First-principles data

According to r2SCAN, K₂RuI₆ (No. 225) has a largest local spin magnetic moment μ_spin of 1.431 μB.
At the MACE-MPA-0 (machine-learned potential) level, FePd2Al3 (P4/mmm) shows an atomic volume of 13.4 A^3/atom.
At the HSEsol level, a 2D form of HfZrS₂Te₂ (uniaxially strained in-plane by +1%, normal to a shortest lattice vector) shows a theoretical VBM–CBM gap of 0.00 eV.
At the PBEsol level, Rh8Ge (I4/mmm) shows an atomic volume of 13.6 A^3/atom.